Relaxed structures from a DFT study of Ga on As's site next to Zn on Ga's site in GaAs (F-43m)

They can include metastable forms and reference structures, such as a clean host or a free molecule. Learned potentials proposed many of the starting structures, and made any amorphous part.

A periodic cell (As127Ga128Zn, net moment 1 μB), relaxed in DD-r2SCAN (8.6% exact exchange):
256
Lattice="-11.3151 11.3151 11.3151 11.3151 -11.3151 11.3151 11.3151 11.3151 -11.3151" pbc="T T T"
Zn 11.092 11.092 -11.092
Ga 11.348 8.499 -8.498
Ga 8.503 11.348 -8.496
As 7.075 7.074 -7.073
As 12.734 7.07 -7.069
As 9.911 9.909 -7.088
As 7.072 12.733 -7.069
Ga 5.659 5.658 -5.657
Ga 11.313 5.658 -5.657
Ga 8.494 8.493 -5.669
Ga 5.66 11.315 -5.658
Ga 5.659 16.966 -5.659
As 7.055 4.236 -4.235
As 12.728 4.243 -4.242
As 4.242 7.067 -4.24
As 9.896 7.072 -4.246
As 7.076 9.9 -4.247
As 12.728 9.899 -4.243
As 4.244 12.729 -4.244
As 7.07 15.557 -4.237
Ga 5.633 2.819 -2.818
Ga 11.312 2.829 -2.828
Ga 16.973 2.827 -2.826
Ga 2.837 5.654 -2.81
Ga 8.479 5.656 -2.832
Ga 14.143 5.656 -2.827
Ga 5.659 8.486 -2.831
Ga 11.313 8.484 -2.83
Ga 2.83 11.316 -2.829
Ga 8.487 11.315 -2.83
Ga 5.656 14.143 -2.826
Ga 2.829 16.971 -2.83
Ga 1.615 1.556 -1.555
As 7.064 1.414 -1.413
As 12.727 1.414 -1.413
As 18.388 1.415 -1.414
As 4.229 4.233 -1.382
As 9.895 4.243 -1.417
As 15.558 4.242 -1.414
As 1.416 7.075 -1.41
As 7.071 7.074 -1.415
As 12.727 7.071 -1.415
As 4.244 9.901 -1.417
As 9.901 9.901 -1.416
As 1.416 12.73 -1.414
As 7.073 12.729 -1.415
As 4.243 15.557 -1.413
As 1.416 18.384 -1.417
Ga 5.633 0.008 -0.007
Ga 11.312 -0.001 0.002
Ga 16.978 -0.001 0.002
Ga 8.48 2.829 -0.001
Ga 14.145 2.822 -0.003
Ga 19.783 2.838 0.012
Ga 0.005 5.671 0.016
Ga 5.659 5.662 0.006
Ga 11.313 5.654 -0.004
Ga 16.965 5.662 0.001
Ga 2.831 8.49 0.003
Ga 8.487 8.487 -0.001
Ga 14.141 8.486 -0.002
Ga 0.001 11.317 0.002
Ga 5.657 11.316 -0.002
Ga 2.827 14.146 0.001
Ga 0.002 16.976 0
Ga 2.768 2.873 0.1
As 1.475 -1.406 1.407
As 7.058 -1.409 1.41
As 12.73 -1.415 1.416
As 18.411 -1.405 1.406
As 4.248 1.429 1.436
As 9.896 1.412 1.412
As 15.561 1.412 1.414
As -1.4 1.474 1.412
As 7.072 4.244 1.417
As 12.726 4.232 1.404
As -1.42 7.081 1.421
As 4.246 7.08 1.421
As 9.899 7.07 1.41
As 15.554 7.074 1.412
As 1.414 9.903 1.415
As 7.072 9.902 1.411
As -1.414 12.732 1.415
As 4.241 12.729 1.413
As 1.413 15.559 1.417
As -1.404 18.404 1.407
As 4.253 18.374 1.417
As 1.406 4.309 1.49
Ga 5.656 -2.829 2.829
Ga 11.313 -2.829 2.83
Ga 16.988 -2.82 2.821
Ga 2.845 0.003 2.844
Ga 8.479 0 2.825
Ga 14.146 -0.001 2.829
Ga 5.666 2.834 2.842
Ga 11.313 2.822 2.824
Ga 16.971 2.829 2.831
Ga 14.143 5.64 2.812
Ga -2.831 5.661 2.834
Ga 8.487 5.657 2.828
Ga 0 8.493 2.835
Ga 5.66 8.492 2.83
Ga 11.315 8.481 2.823
Ga -2.828 11.317 2.829
Ga 2.826 11.317 2.829
Ga 8.487 11.314 2.824
Ga -0.002 14.146 2.832
Ga 5.654 14.144 2.825
Ga -2.821 16.985 2.822
Ga 2.831 16.971 2.83
Ga -0.006 2.853 2.858
Ga 2.836 5.701 2.872
As 7.074 -4.244 4.245
As 12.734 -4.244 4.245
As 9.899 -1.413 4.241
As 15.564 -1.416 4.24
As 1.416 1.418 4.247
As 12.73 1.413 4.241
As 9.899 4.234 4.237
As 15.556 4.24 4.242
As 12.725 7.044 4.216
As -4.245 7.074 4.245
As 7.07 7.07 4.242
As -1.416 9.906 4.246
As 4.239 9.903 4.242
As 9.895 9.894 4.235
As -4.244 12.731 4.242
As 1.412 12.731 4.245
As 7.065 12.725 4.235
As -1.419 15.562 4.244
As 4.244 15.555 4.246
As 4.253 -1.416 4.257
As 7.077 1.413 4.252
As 4.246 4.25 4.253
As -1.422 4.259 4.266
As 1.41 7.1 4.272
Ga 11.314 5.644 5.647
Ga 14.152 8.443 5.615
Ga 11.32 11.299 5.644
Ga 8.474 14.149 5.64
Ga 5.656 -5.657 5.657
Ga 11.31 -5.655 5.656
Ga 2.831 -2.829 5.66
Ga 8.486 -2.826 5.656
Ga 14.149 -2.829 5.658
Ga 0.002 0.001 5.655
Ga 5.663 -0.001 5.666
Ga 11.315 0.001 5.656
Ga -2.831 2.831 5.665
Ga 2.829 2.831 5.66
Ga 8.49 2.827 5.662
Ga 14.143 2.827 5.657
Ga -0.001 5.669 5.672
Ga 5.659 5.66 5.664
Ga -2.828 8.488 5.658
Ga 2.828 8.504 5.676
Ga 8.484 8.481 5.655
Ga -0.002 11.32 5.662
Ga 5.65 11.315 5.654
Ga -2.836 14.148 5.66
Ga 2.828 14.143 5.66
As 12.721 9.826 7.007
As 9.879 12.709 7.049
As 7.074 -7.073 7.073
As 12.737 -7.083 7.083
As 4.244 -4.245 7.076
As 9.904 -4.24 7.074
As 7.077 -1.415 7.078
As 12.732 -1.414 7.069
As -1.413 1.413 7.073
As 4.243 1.414 7.074
As 9.904 1.413 7.075
As 1.415 4.245 7.076
As 7.07 4.238 7.074
As 12.73 4.24 7.071
As -1.416 7.079 7.082
As 4.241 7.074 7.076
As 9.893 7.05 7.057
As 15.561 7.063 7.066
As -4.243 9.899 7.072
As 1.411 9.912 7.084
As 7.06 9.896 7.06
As -1.42 12.733 7.073
As 4.243 12.73 7.074
Ga 11.216 -8.447 8.447
Ga 8.474 -5.639 8.482
Ga 5.654 -2.824 8.486
Ga 11.32 -2.825 8.489
Ga 2.827 -0.001 8.485
Ga 8.49 0.002 8.49
Ga 0.001 2.827 8.486
Ga 5.656 2.827 8.488
Ga 11.316 2.83 8.489
Ga -2.825 5.654 8.489
Ga 2.828 5.659 8.489
Ga 8.484 5.651 8.485
Ga -5.649 8.474 8.482
Ga -0.002 8.492 8.494
Ga 5.656 8.485 8.487
Ga 11.309 8.458 8.463
Ga -2.835 11.317 8.487
Ga 2.83 11.319 8.493
Ga 8.468 11.304 8.478
As 9.915 9.904 9.842
As 9.879 -7.049 9.921
As 7.066 -4.235 9.906
As 4.241 -1.412 9.902
As 9.904 -1.413 9.902
As 1.416 1.415 9.901
As 7.073 1.415 9.902
As -1.411 4.241 9.902
As 4.244 4.245 9.902
As 9.902 4.243 9.903
As -4.238 7.064 9.903
As 1.415 7.074 9.903
As 7.072 7.07 9.898
As -7.068 9.88 9.887
As -1.419 9.904 9.904
As 4.246 9.902 9.904
Ga 8.487 -2.823 11.317
Ga 0.001 -0.001 11.314
Ga 5.657 0.003 11.315
Ga -2.825 2.825 11.314
Ga 2.83 2.83 11.315
Ga 8.486 2.831 11.316
Ga -5.652 5.65 11.317
Ga 0 5.659 11.315
Ga 5.66 5.659 11.316
Ga -8.47 8.472 11.313
Ga -2.836 8.491 11.316
Ga 2.831 8.487 11.317
Ga 8.503 8.496 11.283
As 7.06 -7.06 12.735
As 1.414 -1.414 12.728
As 7.072 -1.411 12.729
As -1.411 1.414 12.729
As 4.244 1.418 12.73
As -4.238 4.237 12.731
As 1.417 4.246 12.729
As 7.076 4.248 12.731
As -1.416 7.075 12.729
As 4.249 7.076 12.732
Ga 5.66 -2.83 14.139
Ga 2.831 -0.002 14.141
Ga 0.005 2.827 14.141
Ga 5.659 2.832 14.145
Ga -2.829 5.66 14.142
Ga 2.834 5.657 14.145
As 4.246 -1.42 15.551
As 1.416 1.411 15.556
As -1.411 4.242 15.556
As 4.242 4.241 15.563
Ga 5.659 -0.005 16.969
Ga 2.837 2.811 16.977
As 4.229 1.383 18.398
Ga 2.768 -0.099 19.758

A periodic cell (As127Ga128Zn, charge -1), relaxed in DD-r2SCAN (8.6% exact exchange):
256
Lattice="-11.3151 11.3151 11.3151 11.3151 -11.3151 11.3151 11.3151 11.3151 -11.3151" pbc="T T T"
Ga 11.313 8.485 -8.485
As 12.727 7.07 -7.07
As 9.897 9.897 -7.073
As 7.091 12.749 -7.074
Ga 11.311 5.656 -5.656
Ga 8.478 8.483 -5.659
Ga 14.145 8.482 -5.661
Ga 5.682 11.338 -5.66
Ga 11.313 11.31 -5.663
As 7.056 4.25 -4.25
As 12.726 9.891 -4.251
As 12.728 4.242 -4.242
As 18.383 4.238 -4.238
As 9.895 7.068 -4.242
As 7.072 9.901 -4.241
As 4.247 12.732 -4.238
As 9.9 12.724 -4.25
Ga 5.656 2.829 -2.829
Ga 11.314 2.826 -2.826
Ga 16.97 2.829 -2.829
Ga 8.478 5.651 -2.829
Ga 14.143 5.658 -2.829
Ga 5.65 8.478 -2.835
Ga 11.311 8.482 -2.83
Ga 2.826 11.338 -2.803
Ga 8.485 11.311 -2.83
Ga 5.657 14.145 -2.829
As 1.415 1.414 -1.414
As 7.074 1.411 -1.412
As 12.733 1.415 -1.415
As 18.39 1.416 -1.416
As 9.897 4.237 -1.412
As 15.556 4.246 -1.414
As 4.235 4.25 -1.429
As 7.072 7.07 -1.414
As 12.727 7.07 -1.413
As 4.244 9.901 -1.413
As 9.9 9.897 -1.414
As 1.411 12.749 -1.394
As 7.069 12.726 -1.416
As 4.239 15.559 -1.414
As 1.415 18.389 -1.413
Ga 0.003 0 0
Ga 5.674 -0.011 0.01
Ga 11.356 -0.019 0.019
Ga 16.976 0.002 -0.002
Ga 2.834 2.829 -0.007
Ga 8.496 2.811 0.01
Ga 14.147 2.831 0
Ga 5.656 5.651 -0.007
Ga 11.313 5.653 0
Ga 16.961 5.66 0.012
Ga 2.827 8.482 -0.008
Ga 8.485 8.482 0
Ga 14.138 8.487 0.005
Ga 5.656 11.311 0
Ga 11.312 11.314 -0.001
Ga 8.483 14.139 -0.002
Ga 2.825 14.154 0.012
Ga -0.002 16.978 0.005
Ga 5.654 16.968 0
As 1.415 -1.416 1.416
As 7.095 -1.426 1.426
As 12.795 -1.427 1.426
As 18.387 -1.414 1.414
As -1.412 1.414 1.414
As 4.249 1.411 1.411
As 9.912 1.39 1.426
As 15.571 1.429 1.41
As 1.417 4.242 1.41
As 7.074 4.237 1.411
As 12.727 4.24 1.416
As -1.412 7.073 1.411
As 4.243 7.068 1.41
As 9.901 7.07 1.416
As 15.549 7.074 1.424
As 1.412 9.897 1.411
As 7.072 9.897 1.414
As -1.415 12.729 1.418
As 4.236 12.724 1.414
As 7.056 15.544 1.41
As 1.411 15.566 1.424
As -1.418 18.388 1.418
Zn 11.095 -2.61 2.61
Ga 5.666 -2.833 2.833
Ga 16.958 -2.826 2.826
Ga 2.832 -0.001 2.828
Ga 14.171 0.012 2.831
Ga 19.801 0 2.826
Ga 0.003 2.83 2.826
Ga 5.66 2.826 2.829
Ga 11.318 2.819 2.833
Ga 16.982 2.837 2.827
Ga -2.825 5.663 2.828
Ga 2.83 5.656 2.826
Ga 8.486 5.653 2.828
Ga 14.139 5.655 2.832
Ga 0 8.485 2.828
Ga 5.655 8.482 2.826
Ga 11.315 8.487 2.83
Ga -2.83 11.315 2.833
Ga 2.822 11.31 2.828
Ga 8.485 11.314 2.826
Ga -0.004 14.145 2.833
Ga 5.649 14.134 2.827
Ga 2.83 16.976 2.832
Ga 8.504 -0.019 2.87
As 7.075 -4.247 4.247
As 18.377 -4.242 4.242
As 4.245 -1.416 4.242
As 1.415 1.413 4.241
As 7.071 1.415 4.248
As 12.732 1.41 4.247
As 4.244 4.242 4.242
As 9.901 4.24 4.242
As 15.558 4.242 4.244
As -1.406 4.251 4.241
As -4.243 7.074 4.244
As 1.415 7.07 4.242
As 7.072 7.07 4.241
As 12.73 7.073 4.245
As -1.414 9.899 4.245
As 4.234 9.891 4.241
As 9.903 9.903 4.242
As -4.243 12.729 4.244
As 1.412 12.728 4.244
As 7.052 12.709 4.241
As -1.42 15.557 4.247
As 4.243 15.558 4.244
As 9.912 -1.427 4.309
As 15.595 -1.371 4.253
Ga 12.882 -4.397 4.397
Ga 11.235 -5.613 5.613
Ga 16.939 -5.649 5.649
Ga 14.098 -2.75 5.613
Ga 5.661 -5.659 5.659
Ga 8.473 -2.832 5.686
Ga 5.654 0 5.661
Ga 11.317 0.012 5.686
Ga -2.817 2.839 5.655
Ga 2.827 2.829 5.658
Ga 8.485 2.831 5.661
Ga 14.145 2.824 5.659
Ga 0.003 5.661 5.66
Ga 5.656 5.658 5.658
Ga 11.318 5.655 5.654
Ga -2.829 8.487 5.661
Ga 2.824 8.482 5.66
Ga 8.49 8.487 5.652
Ga -5.659 11.322 5.664
Ga -0.002 11.315 5.662
Ga 5.646 11.303 5.655
Ga -2.837 14.144 5.664
Ga 2.828 14.144 5.656
Ga 8.462 14.118 5.656
As 12.692 -7.05 7.05
As 9.857 -4.254 7.109
As 4.243 -4.244 7.072
As 15.536 -4.207 7.05
As 7.056 -1.41 7.086
As 12.739 -1.371 7.109
As 4.239 1.414 7.071
As 9.896 1.429 7.086
As -4.243 4.244 7.069
As 1.414 4.243 7.072
As 7.072 4.246 7.071
As 12.729 4.242 7.072
As -7.071 7.073 7.073
As -1.414 7.073 7.075
As 4.243 7.071 7.072
As 9.909 7.074 7.064
As -4.241 9.903 7.078
As 1.412 9.899 7.075
As 7.076 9.901 7.065
As -1.418 12.726 7.078
As 4.241 12.729 7.069
As 9.899 12.728 7.074
Ga 11.322 -8.48 8.48
Ga 8.462 -5.656 8.512
Ga 14.134 -5.649 8.453
Ga 5.649 -2.828 8.496
Ga 11.312 -2.826 8.472
Ga 2.825 -0.013 8.476
Ga 8.483 0.002 8.491
Ga -0.002 2.819 8.478
Ga 5.657 2.829 8.484
Ga 11.313 2.837 8.496
Ga -2.83 5.653 8.484
Ga 2.83 5.656 8.491
Ga 8.498 5.66 8.476
Ga 14.142 5.657 8.486
Ga -5.656 8.486 8.489
Ga 0.003 8.482 8.496
Ga 5.667 8.487 8.478
Ga 11.318 8.489 8.485
Ga -8.481 11.322 8.486
Ga -2.819 11.304 8.504
Ga 2.832 11.315 8.484
Ga 8.49 11.315 8.485
As 9.899 -7.074 9.902
As 7.052 -4.241 9.921
As 12.728 -4.242 9.891
As 4.236 -1.414 9.906
As 9.9 -1.414 9.901
As 1.411 1.394 9.881
As 7.069 1.416 9.904
As -1.419 4.229 9.886
As 4.247 4.238 9.898
As 9.9 4.25 9.906
As -4.244 7.067 9.9
As 1.417 7.068 9.905
As 7.091 7.074 9.881
As -7.067 9.903 9.904
As -1.403 9.889 9.925
As 4.256 9.905 9.886
As 9.903 9.9 9.901
Ga 8.49 -8.486 11.315
Ga 11.318 -5.656 11.307
Ga 8.485 -2.826 11.316
Ga 5.656 0 11.319
Ga 11.312 0 11.316
Ga 2.826 2.803 11.291
Ga 8.485 2.83 11.319
Ga 0.002 5.629 11.303
Ga 5.682 5.659 11.291
Ga -2.811 8.445 11.334
Ga -8.483 8.487 11.315
Ga 2.856 8.483 11.303
Ga 8.486 8.489 11.314
As 7.076 -7.066 12.729
As 1.412 -1.412 12.733
As 7.072 -1.415 12.733
As -1.415 1.414 12.729
As 4.244 1.413 12.729
As 1.424 4.205 12.686
As 7.072 4.241 12.729
As -1.403 7.006 12.741
As -7.07 7.073 12.731
As 4.28 7.062 12.686
Ga 5.655 -2.826 14.148
Ga 2.827 0.008 14.147
Ga -0.003 2.843 14.141
Ga -2.842 5.629 14.146
Ga 2.783 5.702 14.065
Ga 8.478 5.659 14.147
Ga 5.65 2.835 14.152
As 4.221 4.265 15.522
As 4.243 -1.41 15.562
As 1.413 1.424 15.557
As -1.458 4.205 15.568
Ga 5.656 -5.658 16.971
Ga 2.83 -2.826 16.974
Ga 0.003 0.008 16.971
Ga 2.819 2.862 16.964
As 1.417 -1.41 18.388
As 4.235 1.429 18.38

A periodic cell (As127Ga128Zn, charge +1, net moment 2 μB), relaxed in r2SCAN:
256
Lattice="-11.3357 11.3357 11.3357 11.3357 -11.3357 11.3357 11.3357 11.3357 -11.3357" pbc="T T T"
Zn 11.141 11.142 -11.142
Ga 11.36 8.516 -8.515
Ga 8.515 11.361 -8.515
As 7.086 7.087 -7.087
As 12.755 7.085 -7.085
As 9.926 9.927 -7.102
As 7.084 12.756 -7.085
Ga 5.668 5.669 -5.669
Ga 11.332 5.67 -5.669
Ga 16.995 5.672 -5.671
Ga 8.507 8.508 -5.679
Ga 14.167 8.5 -5.664
Ga 5.669 11.333 -5.669
Ga 11.333 11.334 -5.669
Ga 8.499 14.168 -5.664
Ga 5.671 16.996 -5.671
As 12.75 4.253 -4.252
As 18.412 4.252 -4.252
As 9.915 7.087 -4.255
As 7.086 9.916 -4.255
As 12.749 9.918 -4.25
As 4.252 12.751 -4.252
As 9.917 12.75 -4.25
As 4.251 18.413 -4.252
As 7.078 4.249 -4.249
As 4.248 7.079 -4.249
As 15.584 7.084 -4.247
As 7.083 15.585 -4.247
Ga 5.667 2.828 -2.828
Ga 11.336 2.835 -2.834
Ga 16.997 2.833 -2.832
Ga 2.827 5.668 -2.828
Ga 8.5 5.668 -2.837
Ga 14.165 5.667 -2.833
Ga 5.667 8.501 -2.837
Ga 11.333 8.5 -2.835
Ga 2.834 11.337 -2.834
Ga 8.499 11.334 -2.835
Ga 5.666 14.166 -2.833
Ga 2.832 16.998 -2.832
Ga 1.546 1.547 -1.547
As 7.088 1.416 -1.416
As 12.751 1.417 -1.416
As 18.415 1.418 -1.417
As 4.239 4.24 -1.406
As 9.919 4.252 -1.419
As 15.582 4.251 -1.416
As 1.415 7.089 -1.416
As 7.082 7.083 -1.421
As 12.75 7.085 -1.418
As 4.252 9.919 -1.419
As 9.916 9.917 -1.419
As 1.416 12.752 -1.416
As 7.084 12.751 -1.418
As 4.25 15.583 -1.417
As 1.417 18.416 -1.417
Ga 5.678 0 0.001
Ga 11.337 -0.001 0.002
Ga 17.004 -0.001 0.002
Ga 8.508 2.834 -0.001
Ga 14.17 2.831 0
Ga 19.813 2.845 0.008
Ga -0.001 5.679 0.001
Ga 5.674 5.675 0.014
Ga 11.336 5.667 -0.002
Ga 16.993 5.673 0
Ga 2.833 8.508 -0.001
Ga 8.501 8.502 0.002
Ga 14.165 8.504 -0.003
Ga -0.002 11.338 0.002
Ga 5.666 11.337 -0.002
Ga 11.333 11.334 -0.002
Ga 2.83 14.171 0
Ga 8.503 14.165 -0.003
Ga -0.002 17.005 0.002
Ga 5.672 16.993 0
Ga 2.844 19.814 0.008
Ga 2.862 2.863 0.107
As 1.471 -1.404 1.404
As 7.088 -1.421 1.421
As 12.754 -1.419 1.419
As 18.437 -1.409 1.409
As 9.92 1.415 1.416
As 15.585 1.415 1.418
As -1.405 1.472 1.404
As 12.75 4.247 1.414
As 7.09 4.25 1.418
As 18.403 4.263 1.423
As -1.422 7.089 1.421
As 4.249 7.091 1.418
As 9.918 7.084 1.414
As 15.579 7.089 1.417
As 1.414 9.921 1.416
As 7.083 9.919 1.414
As -1.42 12.755 1.419
As 4.246 12.751 1.414
As 1.414 15.586 1.418
As 7.088 15.58 1.417
As -1.41 18.438 1.409
As 4.262 18.404 1.423
As 4.278 1.405 1.453
As 1.404 4.279 1.453
Ga 5.667 -2.836 2.836
Ga 11.334 -2.834 2.834
Ga 17.014 -2.828 2.829
Ga 8.505 0.001 2.834
Ga 14.17 -0.002 2.836
Ga 11.338 2.83 2.833
Ga 16.999 2.832 2.836
Ga -2.836 5.668 2.836
Ga 8.507 5.672 2.837
Ga 14.171 5.66 2.827
Ga 0 8.505 2.834
Ga 5.671 8.508 2.837
Ga 11.335 8.502 2.831
Ga -2.835 11.335 2.834
Ga 2.829 11.339 2.833
Ga 8.501 11.336 2.831
Ga -0.003 14.171 2.836
Ga 5.659 14.172 2.827
Ga -2.829 17.015 2.829
Ga 2.831 17 2.836
Ga 2.844 -0.007 2.858
Ga -0.008 2.845 2.858
Ga 5.692 2.848 2.858
Ga 2.847 5.692 2.858
As 15.59 -1.419 4.249
As 9.918 4.244 4.247
As 7.082 7.083 4.249
As 12.746 7.073 4.241
As 4.243 9.919 4.247
As 9.914 9.915 4.247
As 7.072 12.747 4.241
As -1.42 15.591 4.249
As 7.086 -4.253 4.253
As 12.756 -4.253 4.253
As 4.262 -1.423 4.268
As 9.921 -1.416 4.252
As 1.417 1.418 4.255
As 7.095 1.411 4.263
As 12.753 1.415 4.251
As 15.582 4.249 4.252
As -1.423 4.263 4.268
As 4.251 4.252 4.259
As -4.254 7.087 4.253
As 1.411 7.095 4.263
As -1.417 9.922 4.252
As -4.254 12.757 4.253
As 1.414 12.754 4.251
As 4.248 15.583 4.252
Ga 14.182 8.478 5.644
Ga 8.477 14.183 5.644
Ga 11.321 -5.661 5.661
Ga 8.498 -2.828 5.664
Ga 14.172 -2.834 5.669
Ga 5.672 0 5.678
Ga 11.337 0.002 5.669
Ga 2.832 2.833 5.674
Ga 8.508 2.836 5.676
Ga 14.168 2.831 5.669
Ga 0 5.673 5.678
Ga 5.671 5.672 5.676
Ga 11.335 5.658 5.663
Ga -2.828 8.499 5.664
Ga 2.835 8.509 5.676
Ga 8.499 8.5 5.668
Ga -5.662 11.322 5.661
Ga 0.001 11.338 5.669
Ga 5.657 11.336 5.663
Ga -2.835 14.173 5.669
Ga 2.83 14.169 5.669
As 12.741 -7.096 7.097
As 9.917 -4.245 7.086
As 7.088 -1.417 7.092
As 12.755 -1.416 7.084
As 4.25 1.417 7.089
As 9.922 1.415 7.089
As 7.083 4.247 7.087
As 12.752 4.247 7.085
As 1.416 4.251 7.089
As -1.418 7.089 7.092
As 4.246 7.084 7.087
As 9.912 7.068 7.073
As -4.246 9.918 7.086
As 1.414 9.922 7.089
As 7.068 9.913 7.073
As 12.74 9.883 7.057
As -7.097 12.742 7.097
As 9.882 12.741 7.057
As -1.417 12.755 7.084
As 4.246 12.753 7.085
Ga 11.228 -8.473 8.474
Ga 8.477 -5.643 8.488
Ga 5.659 -2.827 8.5
Ga 11.336 -2.827 8.502
Ga 2.83 0 8.5
Ga 8.503 0.003 8.506
Ga -0.001 2.831 8.5
Ga 5.666 2.833 8.506
Ga 11.335 2.836 8.506
Ga -2.828 5.66 8.5
Ga 2.832 5.667 8.506
Ga 8.499 5.664 8.504
Ga -5.644 8.478 8.488
Ga 0.002 8.504 8.506
Ga 5.664 8.5 8.504
Ga 11.328 8.478 8.491
Ga -8.474 11.229 8.474
Ga -2.828 11.337 8.502
Ga 2.835 11.336 8.506
Ga 8.477 11.328 8.491
As 9.882 -7.057 9.931
As 7.072 -4.24 9.925
As 4.246 -1.413 9.921
As 9.919 -1.415 9.921
As 1.416 1.417 9.92
As 7.084 1.418 9.921
As -1.414 4.247 9.921
As 4.252 4.253 9.921
As 9.917 4.251 9.921
As -4.241 7.073 9.925
As 1.417 7.085 9.921
As 7.084 7.085 9.916
As -7.058 9.883 9.931
As -1.416 9.92 9.921
As 4.25 9.918 9.921
As 9.931 9.932 9.864
Ga 8.501 -2.83 11.335
Ga 5.666 0.002 11.335
Ga 2.834 2.835 11.335
Ga 8.499 2.835 11.338
Ga 0.001 5.667 11.335
Ga 5.669 5.67 11.339
Ga -2.831 8.502 11.335
Ga 2.835 8.5 11.338
Ga 8.515 8.516 11.311
As 1.414 -1.416 12.751
As 7.083 -1.414 12.752
As -1.417 1.415 12.751
As 4.252 1.42 12.752
As 1.419 4.252 12.752
As 7.086 4.256 12.755
As -1.415 7.084 12.752
As 4.255 7.087 12.755
Ga 5.671 -2.836 14.164
Ga 2.833 0.001 14.163
Ga 0 2.834 14.163
Ga 5.667 2.837 14.171
Ga -2.837 5.672 14.164
Ga 2.836 5.668 14.171
As 4.249 -1.418 15.581
As 1.415 1.416 15.583
As 4.248 4.249 15.593
As -1.418 4.25 15.581
Ga -0.001 0 16.993
Ga 2.827 2.828 17.004
